Computed values

Ge, V_Ge–As_Ge complex, at the measured lattice, charge -2, spin 1/2, about Cs symmetry, nucleus: Ge with 4 Ge at 2.45 to 2.49 Å, 4.32 Å from the atom with the most spin, mean of 2 alike by hybrid DFT (HSE06) (remark: probably depends on the cell's size; sensitive to the k-mesh; the isotropic part lacks core polarization) → ⁷³Ge A-tensor principal component with the smallest absolute value -7.07 MHz, germanium-73 hyperfine tensor eigenvalue with the middle absolute value -7.37 MHz, largest-magnitude principal value of the ⁷³Ge hyperfine tensor -13.7 MHz